Ba4GeC3 (No. 12) was studied in r²SCAN, where its density ρ equals 4.47 g/cm³ and its E_coh equals 4.68 eV/atom. LiHgInSb2 (No. 160) was studied in r²SCAN+rVV10 (remark: with spin-orbit coupling), where its ΔE vs. competing phases equals 42 meV atom⁻¹. NaFeGeO4 (No. 62) was studied in HSE, where its theoretical minimum direct band gap equals 2.89 eV. SrCa4Si2 (No. 139) was studied in r²SCAN, where its cell volume per atom equals 34 Å³/atom.